First-principles data

SOGGA predicts that ordered HgS₀.₂Se₀.₂Te₀.₆ (space group R3m) (biaxial ε_∥ = -1.6%, (0001) plane) has an E(ε) − E(0) of 3.964 meV atom⁻¹ and a mean biaxial stress (tension positive) of -1.265 GPa.
r²SCAN+D3(BJ) gives ordered In₀.₂₅Al₀.₇₅S (space group P6₃mc) (biaxial ε_∥ = +2%, (0001) plane) an E(ε) − E(0) of 7.311 meV atom⁻¹ and a mean biaxial stress (tension positive) of 2.550 GPa.
r²SCAN+rVV10 gives Ti4PtS10 (space group C2/m) (+3% biaxial strain in the (001) plane, other dimensions held) an E(ε) − E(0) of 16.42 meV atom⁻¹ and a mean biaxial stress (tension positive) of 4.589 GPa.
SevenNet-l3i5+D3(BJ) (machine-learned potential) gives La₆IrO₁₂ (space group R3̄) (biaxial ε_∥ = +3%, (0001) plane) an E(ε) − E(0) of 16.55 meV atom⁻¹ and a mean biaxial stress (tension positive) of 5.282 GPa.
MACE-MPA-0 (machine-learned potential) gives NaCuSe (space group Cmme) (biaxial ε_∥ = -2%, (001) plane) (remark: doubtful: it relaxed to a cell whose proportions differ from the given one's by over 8%) an E(ε) − E(0) of 0.912 meV atom⁻¹ and a mean biaxial stress (tension positive) of -0.292 GPa.
MACE-MPA-0 (machine-learned potential) gives CoNi3Se4 (space group P-43m) (-1.5% biaxial strain in the (110) plane) an E(ε) − E(0) of 1.978 meV atom⁻¹ and a mean biaxial stress (tension positive) of -1.172 GPa.
r²SCAN predicts that Ba₂SrAl₂SnO₉ (space group P3̄m1) (biaxial ε_∥ = +2.25%, (0001) plane) (remark: doubtful) has an E(ε) − E(0) of 11.52 meV atom⁻¹.
PET-OMAD-S (machine-learned potential) predicts that PtNi₃Si₄ (space group Cmc2₁) (applied [100]–[010] shear of +2.25%) has an E(ε) − E(0) of 2.020 meV atom⁻¹ and a τ_shear of 2.287 GPa.